Computed values

Q: What does PBEsol give for CaAl2C2 (P-3m1, trigonal)?
A: The formation energy is -0.25 eV atom⁻¹.

Task: estimate the SevenNet-0 (machine-learned potential) result for NdRuSi3 (I4mm, tetragonal).
Answer: lowest zone-center optical phonon frequency (negative if imaginary) 62.81 cm⁻¹

Task: estimate the DD-r²SCANH+SOC result for HfSn2PtS8 (C2/m, monoclinic) (+3% biaxial (100) strain at constant perpendicular cell length).
Answer: calculated band gap Eg 1.76 eV

Task: estimate the PBEsol result for LiAlI4 (I-4, tetragonal) (remark: doubtful: it relaxed to a cell whose proportions differ from the given one's by over 8%).
Answer: mean clamped-ion dielectric constant 3.610, directionally averaged long-wavelength refractive index 1.900 and birefringence (ne − no) 0.032

Q: What does r2SCAN give for ordered Si0.125Ge0.875 (P-4m2, tetragonal)?
A: The mean atomic volume is 22.4 Å³/atom.

Q: What does PET-OMat-S (machine-learned potential) give for GaAl2B2N5 (Imm2)?
A: The isotropic shear modulus μ (Hill approximation) is 151.5 GPa, the VRH Young's modulus is 373.9 GPa, the ν (Hill average) is 0.234, the Vickers hardness (empirical model) is 22.88 GPa, the aggregate compressional wave velocity VP is 10.36 km/s and the aggregate shear-wave velocity VS is 6.106 km/s.

Q: What does PET-OMAD-S+D3(BJ) (machine-learned potential) give for BiSbSeTe2 (P2/m, monoclinic) (+1.5% [010] uniaxial strain, lateral dimensions fixed)?
A: The lowest zone-center optical phonon frequency (negative if imaginary) is 46.24 cm⁻¹.

Task: estimate the HSE06 result for YbNi2Si2 (I4/mmm, tetragonal) (+1.5% equibiaxial strain in (100)).
Answer: mean atomic volume 15.3 Å³/atom

Task: estimate the optB88-vdW result for C40 VSi2 (P6222).
Answer: DOS within ~0.4 eV of EF 0.469 states/eV per atom

Q: What does PBEsol give for ZrSeH2 (R3m, rhombohedral)?
A: The isotropic shear modulus μ (Hill approximation) is 70.92 GPa, the VRH Young's modulus is 175.0 GPa, the elastic stiffness constant C11 is 234.2 GPa, the elastic stiffness constant C12 is 65.73 GPa, the elastic stiffness constant C13 is 36.90 GPa and the elastic stiffness constant C33 is 239.5 GPa.

Q: What does PBEsol give for Sc4SnN2Se (P-6m2, hexagonal) (at the lattice parameters of Sc4SnC2Se)?
A: The ρ(300 K) is 29.7 μΩ-cm.

Task: estimate the SevenNet-l3i5 (machine-learned potential) result for BiGaO2S (P4mm, tetragonal).
Answer: lowest zone-center optical phonon frequency (negative if imaginary) 102.8 cm⁻¹

Task: estimate the PET-MAD-S 1.6 (machine-learned potential) result for TaNbAu (P4/nmm, tetragonal) (remark: without LO-TO splitting).
Answer: highest-frequency Γ mode without LO–TO splitting 198 cm⁻¹

Q: What does vdW-DF3-opt1 give for Mg2C (Fm-3m) (-1.5% biaxial strain in the (001) plane)?
A: The mean atomic volume is 12.8 Å³/atom.

Q: What does BLYP give for La2ZnSi (Fm-3m, cubic)?
A: The mean atomic volume is 27.7 Å³/atom.

Q: What does EV93 give for C15 TiCr2 (+1% [111] uniaxial strain, lateral dimensions fixed)?
A: The DOS within ~0.2 eV of EF is 0.525 states/eV per atom.

Task: estimate the MACE-MPA-0 (machine-learned potential) result for MoNi2 (C2/c).
Answer: formation energy -0.03 eV atom⁻¹

Task: estimate the r2SCAN result for Ba2Pt2Zn (Immm).
Answer: electron-phonon mass enhancement parameter λ 0.656 and electronic mean free path at T = 300 K 4.559 nm

Task: estimate the rev-vdW-DF2 result for TaGeSi (Cmmm, orthorhombic).
Answer: mean atomic volume 15.7 Å³/atom

Task: estimate the GAM result for KInSi (P-6m2, hexagonal).
Answer: bulk elastic modulus 26 GPa

Task: estimate the r²SCAN+rVV10 result for ZrTi2S2Se4 (C2, monoclinic).
Answer: mean atomic volume 22.5 Å³/atom

Task: estimate the optB88-vdW result for AuAl (Pm-3m, cubic) (at the lattice parameters of PdAl) (remark: without LO-TO splitting).
Answer: highest-frequency Γ mode without LO–TO splitting 214 cm⁻¹

Q: What does WC give for CaCoF6 (R-3m, rhombohedral)?
A: The net magnetic moment μ is 0.12 μ_B/atom.

Q: What does MS-PBEl give for Nb4Au3 (P6/mmm, hexagonal)?
A: The mean atomic volume is 17.5 Å³/atom.